Computed values

With HISS, we obtain for an In-centred dangling bond with As₂O₂ back-bonding near the In-terminated InAs(001)/Al2O3 interface (1.0 Å into the InAs from interface 1, the upper cation-terminated (001) face of InAs against Al2O3, total charge 0, reaction: In• + HF → In-F + H) (remark: one path at one site in one model; the released atom ends up bonded, not free; an end point may not be fully relaxed; may include a change elsewhere in the stack; a carrier stays in the bands, so the reacting atoms have another charge; not checked against measurements) an energy of the transition state relative to the final state of 0.41 eV.
With HSE06-D3(BJ)//r2SCAN+rVV10, we obtain for the etch step SF6(g) → 2 F (each on 1 In) + SF4 (near the surface, with no covalent bond to it) (SF6 breaking its S-F bond) on bare (110) facet of InP (cell area 1.47 nm²) (remark: not checked against measurements; a spin crossing wasn't calculated; its electronic state is in doubt) an activation barrier in the reverse direction of 1.64 eV.
With r2SCAN+rVV10, we obtain for the reaction PH2* + H* → PH* + H2(g) (elimination from an adsorbed fragment; the group's H leaves with the other site's H) at two bonded surface atoms (Ge-PH2 and Ge-H) on otherwise H-covered Si(110) (1.25 nm² cell) (remark: not checked against measurements; the path's product lies well above the lowest) a transition-state energy relative to the adsorbed products of 0.06 eV.
Calculations on the reaction O-H* + SiH3(NiPr2) → O-SiH3* + HNiPr2 (first ligand exchange) on 4H-SiC(0001), with one OH on each top Si atom (0.98 nm² cell) with RPBE//r2SCAN+rVV10 (remark: r2SCAN+rVV10 missed its lab check on barriers; a higher saddle may lie on the way; a lower path may exist; on the hexagonally stacked one of this polytype's two terraces; the by-product is still bonded) yield a barrier for the back reaction of the adsorbed products of 0.17 eV.
With r2SCAN+rVV10, we obtain for the etch step (*Ge)3GeI + I2(g) → (*Ge)2GeI2 + *GeI (I2 breaking the Ge-Ge back bond) on Ge(111) with every top Ge atom bearing a single H (cell area 1.25 nm²) (remark: this method missed its lab check on barriers; a ligand bridges two atoms, which the equation doesn't show; a lower path may exist; other bonds change too) an activation barrier in the reverse direction of 0.18 eV.
With RPBE//r2SCAN+rVV10, we obtain for the etch step Cl(g) → Cl (on its neighbour Si), with none of the surface's bonds parted (the first reaction of Cl• near the Si-Si back bond of (*Si)2(*SiCl)SiCl; doped with As; As in place of a subsurface Si, two bonds from the site) on Si(100)-(2×1) slab fully Cl-capped at the dimers, one Cl per dimer atom (cell area 1.18 nm²) (remark: r2SCAN+rVV10 missed its lab check on barriers; a lower path may exist; another bond may react more easily; semilocal DFT tends to lower or remove radicals' barriers; the etchant has already bound at the start; the product is barely a minimum; the saddle covers only part of the step; the saddle may be that of another motion) an activation barrier in the reverse direction of 0.01 eV.
Calculations on the reaction O-H* + SiH2(NEt2)2 → O-SiH2(NEt2)* + HNEt2 (first ligand exchange) on hydroxylated monoclinic HfO2(-111), with 2.3 terminal OH and 2.3 bridging OH per nm² (1.31 nm² cell) with r2SCAN+rVV10 (remark: this method missed its lab check on barriers; a barrierless path may exist; a higher saddle may lie on the way; a lower path may exist; the by-product is still bonded; the reference surface relaxed to a lower form) yield a barrier for the back reaction of the adsorbed products of 0.39 eV.
Calculations on the etch step PF3(g) → F (on 1 Si) + PF2 (on 1 N and 1 Si) (PF3 breaking its P-F bond) on unpassivated β-Si3N4 (0001) surface (in-plane cell area of 1.50 nm²) with rev-vdW-DF2//r2SCAN+rVV10 (remark: not checked against measurements; a barrierless path may exist; the path starts from an adduct; the saddle covers only a later part of the step; the saddle covers only part of the step; the surface is metastable, as it has a lower form) yield a backward activation energy Ea,b of 2.79 eV.
Calculations on a Si dangling bond (backed by two Si and one Ge, a centre of the Pb family) near the interface of SiO2 on fully strained Si0.5Ge0.5(001) (a∥ = a_Si) (0.9 Å into the Si0.5Ge0.5 from interface 1, total charge 0, reaction: Si• + HF → Si-F + H) with r2SCAN+rVV10 (remark: one path at one site in one model; the released atom ends up bonded, not free; an end point may not be fully relaxed; more than one step, with one saddle converged; the path dips below its end; not checked against measurements) yield an energy of the transition state relative to the final state of 1.37 eV.
With HISS, we obtain for a threefold-coordinated Si atom with one dangling bond and three C neighbours, near the interface between Al2O3 and 4H-SiC(0001) (0.8 Å into the 4H-SiC from interface 1, the Si face, (0001), of 4H-SiC against Al2O3, total charge 0, reaction: Si• + NH3 → Si-NH2 + H) (remark: one path at one site in one model; an end point may not be fully relaxed; the climb out of an intermediate well exceeds this barrier; more than one step, with one saddle converged; not checked against measurements) an energy of the transition state relative to the final state of 1.39 eV.
With HSE06, we obtain for a Si DB with three O nearest neighbours near the Si(001)/SiO2 interface (model #4) (3.3 Å into the amorphous SiO2 from interface 1, total charge 0, reaction: Si• + H2O → Si-OH + H) (remark: one path at one site in one model; the bonds that change differ from those named; a higher saddle may be missing; only one step of a longer route, starting from an intermediate; not checked against measurements) an energy of the transition state relative to the final state of 0.75 eV.
With r2SCAN+rVV10, we obtain for an As dangling bond (backed by one As, one Ga and one In) near the interface of Al2O3 on As-terminated In0.5Ga0.5As(001) (1.4 Å into the In0.5Ga0.5As from interface 2, the lower As-terminated (001) face of In0.5Ga0.5As against Al2O3, total charge 0, reaction: As-H + H′2 → As-H′ + HH′) (remark: one path at one site in one model; an end point may not be fully relaxed; more than one step, with one saddle converged; not checked against measurements) an energy of the transition state relative to the final state of 0.76 eV.
With r2SCAN+rVV10, we obtain for a Si dangling bond (backed by three O) near the interface of SiO2 on Si0.75Ge0.25(110) strained to Si (4.3 Å into the amorphous SiO2 from interface 2, total charge 0, reaction: Si• + H2S → Si-SH + H) (remark: one path at one site in one model; the bonds that change differ from those named; an end point may not be fully relaxed; may include a change elsewhere in the stack; only one step of a longer route, starting from an intermediate; not checked against measurements) an energy of the transition state relative to the final state of 0.34 eV.
With HSE06-D3(BJ)//r2SCAN+rVV10, we obtain for the etch step (*O)3SiF + HCl(g) + H2O(g) → (*O)2SiClF + *OH + H2O(g) (HCl breaking the Si-O back bond, with H2O as the proton's relay) on OH-terminated SiO2(101) (α-cristobalite, single silanols, 4.9 OH nm⁻²) (in-plane cell area of 1.63 nm²) (remark: r2SCAN+rVV10 missed its lab check on barriers; a higher saddle may lie on the way) a transition-state energy relative to the adsorbed products of 0.34 eV.
With HSE06, we obtain for a Si dangling bond back-bonded to two C and one O near the SiO2/3C-SiC(001) interface (0.8 Å into the 3C-SiC from interface 1, total charge 0, reaction: Si• + H2O → Si-OH + H) (remark: one path at one site in one model; the bonds that change differ from those named; a higher saddle may be missing; the products have a lower arrangement; not checked against measurements) an energy of the transition state relative to the final state of 0.71 eV.
Calculations on a Si dangling bond (backed by one Ge, one O and one Si) near the interface of HfO2/SiO2 on Si0.75Ge0.25(001) strained to Si (0.6 Å into the Si0.75Ge0.25 from interface 1, the upper (001) face of Si0.75Ge0.25 against SiO2, total charge 0, reaction: Si• + H2O → Si-OH + H) with LC-ωPBE (remark: one path at one site in one model; the released atom ends up bonded, not free; an end point may not be fully relaxed; the path dips below its end; the products have a lower arrangement; not checked against measurements) yield an energy of the transition state relative to the final state of 0.79 eV.